DFT results

We ran r2SCAN on Nb12WAl3 in Pmmm and found that its unscreened Drude plasma energy is 2.98 eV, its lowest bare plasma energy over all polarisations is 2.78 eV, its lowest-energy plasmon is 20.30 eV, its plasmonic figure of merit −ε′/ε″ at 633 nm is 0.23, its total solar absorptance of an opaque surface is 34 % and its T_lum (film thickness 10 nm) is 16 %.
When Ba2RhZnN in P21/m is calculated with r2SCAN+rVV10, the 400–700 nm absorption cross section per volume of a sphere in water in the small-particle limit is 18 μm²/μm³ and the 700–1350 nm absorption cross section per volume of a sphere in water in the small-particle limit is 4.8 μm²/μm³.
When La₂AuN in Pnma, no. 62 is calculated with r2SCAN+rVV10, the Im ε_inter at ħω = 3 eV is 6.7 and the Im ε_inter at ħω = 5 eV is 8.8.
We ran r2SCAN+rVV10 on Ac3GeSe2 in Immm and found that its mean Bader charge on actinium atoms is 1.73 e, its mean Bader charge on germanium atoms is -2.13 e and its mean Bader charge on selenium atoms is -1.53 e.